| Formula | Symmetry | Method | Remark | Result |
|---|---|---|---|---|
| Cs2KPb2Cl7 (cesium potassium lead chloride) | I4/mmm, No. 139 | r2SCAN+rVV10 | - | splitting of the top two valence bands 0.26 eV |
| Ca2Fe2Si2C | C2/m | DFT (r2SCAN) | - | DOS(E_F) 0.55 per eV per atom |
| C12H20N2O2 | C2/c, No. 15 | r2SCAN+rVV10 | - | ΔE_hull 217 meV atom⁻¹; atomisation energy per atom 4.43 eV per atom; density ρ 1.33 g/cm^3 |
| Sc-Ta-Ru compound ScTaRu2 | P4/mmm, No. 123 | DFT (r2SCAN) | metallic, and in good metals electrons carry most of the heat | Pugh's ratio B/G 1.95; speed of longitudinal sound waves 5.73 km/s; shear sound velocity 3.16 km/s; average acoustic velocity 3.52 km/s; θ_Debye 417 K; minimum phonon thermal conductivity 1.1 W/(m·K) |
| Li2BaPtCl8 | P-1 | r2SCAN with spin–orbit coupling | - | valence-band spin-splitting energy 0.00 meV; valence-band spin-splitting coefficient α 0.00 eV Å; spin splitting of the conduction band 0.00 meV; coefficient α of the linear-in-k spin splitting in the conduction band 0.00 eV Å |
| Au8Zn2Si (gold zinc silicide) | Cm, No. 8 | DFT (r2SCAN) | - | EFG V_zz (Zn) 5.05 ×10²¹ V/m²; (V_xx − V_yy)/V_zz at the Zn site 0.66; magnitude of e²qQ/h at the Zn site 14.9 MHz; highest pure quadrupole resonance frequency of zinc 4.17 MHz; EFG V_zz (Si) -2.17 ×10²¹ V/m²; (V_xx − V_yy)/V_zz at the Si site 0.39 |
| K2NaIrO4 | I-4 | DFT (r2SCAN) | - | magnetic moment on the iridium atom 0.67 μ_B; magnetic moment on the oxygen atom 0.21 μ_B |
| Cu2K3HP4O14 | P-1, No. 2 | DFT (r2SCAN) | - | splitting between the top valence band and the next same-spin band 0.00 eV |